{"compound": "bare Ru(0001)", "system": "full inhibitor layer of 1-hexyne (bound by BuCCH → C6H9* + ½ H2), 1.57 nm² cell, 6.3 molecules per nm²", "method": "r²SCAN+rVV10", "average C-Ru bond length to the surface [Å]": 2.12, "average Bader charge on each molecule's largest adsorbed fragment [e]": -0.64, "change in the cell's dipole moment from the uninhibited surface (positive if its positive end points outward) [e Å]": 1.56}